Computed values

Calculations on a Cl atom (bonded to 3 Ta of the surface; one of 2 alike) of reacted BCl3 (split into BCl (on Ta) and 2 × Cl (on Ta)) on adsorbate-free Ta (110) facet (coverage 0.81 × 10¹⁴ cm⁻²) with r2SCAN+rVV10 (remark: other products may be lower) yield a shortest Cl–Ta_surf bond distance of 2.52 Å, a Cl-Ta bond length to surface (max) of 2.67 Å and a vertical position with respect to the top non-H surface atom prior to adsorption of 1.9 Å.